Simulation summary

compound  space group  functional  calculated non-polar reference's band gap [eV]
BaSnF₄  Amm2  r2SCAN  3.08
La₃AlO₆  Cmc2₁  r2SCAN  4.27
Mg₂MnSbO₆  P1  r2SCAN+U  1.58
Ba2BiScO5  Cmc21  r2SCAN  2.46
Rb₂TeSe₂  Cmc2₁  r2SCAN+rVV10  0.46
CuNiF4  Pc  r2SCAN+U  1.37
K₆MnS₄  P6₃mc  r2SCAN+rVV10  1.85
Li2CdSiS4  Pmn21  r2SCAN  1.74
MgSc₂VO₆  P1  r2SCAN+U  1.21
Gd4Zr3O12  P1  r2SCAN  3.66
InO(OH)  Pmn2₁  r2SCAN  2.68
CaBi₂Ta₂O₉  Cmc2₁  r2SCAN  2.97
Ca₃GeSe₄  Pmm2  r2SCAN+rVV10  1.07
AgNO₃  R3m  r2SCAN  1.99